First-principles data

HSE06 + SOC gives hole-type charge carriers in C14H16N14Zn (C2/m) (remark: The holes are so heavy that they may hop rather than move in bands, which the calculation assumes) a highest power factor over relaxation time (300 K) of 4.4 ×10¹⁰ W/(m K² s), a highest power factor over relaxation time (600 K) of 3.6 ×10¹⁰ W/(m K² s) and a highest power factor over relaxation time (900 K) of 3.0 ×10¹⁰ W/(m K² s).